[r2SCAN] Cs4Ag2Te3 (space group Cmcm): net spin moment = 0.00 Bohr magnetons per atom
[r2SCAN] Ca6MgHg2 (space group I4/mcm): net spin moment = 0.00 Bohr magnetons per atom
[r2SCAN] YThW2N6 (space group R32): net spin moment = 0.00 Bohr magnetons per atom
[r2SCAN] MnU4N5 (space group Immm) (remark: the magnetic order is undecided): net spin moment = 0.00 Bohr magnetons per atom
[r2SCAN] CoBrCl (space group Pmn2_1): net spin moment = 0.00 Bohr magnetons per atom
[r2SCAN] IrSi3BAs4 (space group P1): net spin moment = 0.00 Bohr magnetons per atom
[HSE06] Li2CaSc2O5 (space group Cm): net spin moment = 0.00 Bohr magnetons per atom
[r2SCAN] Co2SnSe4 (space group P-42m): net spin moment = 0.00 Bohr magnetons per atom
[r2SCAN] Zn2NCl (space group Pna2_1): net spin moment = 0.00 Bohr magnetons per atom
[r2SCAN] Ba3In2As4 (space group C2/c): net spin moment = 0.00 Bohr magnetons per atom
[r2SCAN] LiMo3S3 (space group P6_3/m): net spin moment = 0.00 Bohr magnetons per atom
[PBE] NdZrB2S (space group P3m1) (remark: 4f moments left out): net spin moment = 0.00 Bohr magnetons per atom
[r2SCAN] RbPt2S3 (space group R-3m): net spin moment = 0.00 Bohr magnetons per atom
[r2SCAN] ErAgF4 (space group P4/mmm) (remark: 4f moments left out): net spin moment = 0.00 Bohr magnetons per atom
[r2SCAN] NaTiO2F (space group Pnma): net spin moment = 0.00 Bohr magnetons per atom
[r2SCAN] NaBa2ZrN3 (space group P4/nmm): net spin moment = 0.00 Bohr magnetons per atom
[r2SCAN] TlMn2ScSe4 (space group P-3m1): net spin moment = 0.00 Bohr magnetons per atom
[r²SCAN+rVV10] matlockite-type BaClF (space group P4/nmm): net spin moment = 0.00 Bohr magnetons per atom
[r2SCAN] NaYb4LuO6 (space group C2/m): net spin moment = 0.00 Bohr magnetons per atom
[r2SCAN] SrBCCl (space group Cmce): net spin moment = 0.00 Bohr magnetons per atom
[r²SCAN+U] CaFeF5 (space group C2/c): net spin moment = 0.00 Bohr magnetons per atom
[r²SCAN+rVV10] Cs2AgF6 (space group Cmc2_1) (remark: the magnetic order is undecided): net spin moment = 0.00 Bohr magnetons per atom
[r2SCAN] calcium metaborate (space group C2/c): net spin moment = 0.00 Bohr magnetons per atom
[r2SCAN] CoPtF6 (space group R-3): net spin moment = 0.38 Bohr magnetons per atom
[HSE06] BaAgSF (space group P4/nmm): net spin moment = 0.00 Bohr magnetons per atom
[PBE] U2BiH2 (space group I4/mmm): net spin moment = 1.33 Bohr magnetons per atom
[r²SCAN+D4] P4S3Br2 (space group Pmn2_1): net spin moment = 0.00 Bohr magnetons per atom
[r2SCAN] lithium sulphide (space group P6_3/mmc): net spin moment = 0.00 Bohr magnetons per atom
[r2SCAN] NaCdVO4 (space group Cmcm): net spin moment = 0.00 Bohr magnetons per atom
[PBE] Ta9Rh2B8 (space group Immm): net spin moment = 0.00 Bohr magnetons per atom
[r2SCAN] Ta3W2B4C3 (space group P-6m2): net spin moment = 0.00 Bohr magnetons per atom
[r2SCAN] Nd3Ru4Os2P6 (space group I-4m2) (remark: 4f moments left out): net spin moment = 0.00 Bohr magnetons per atom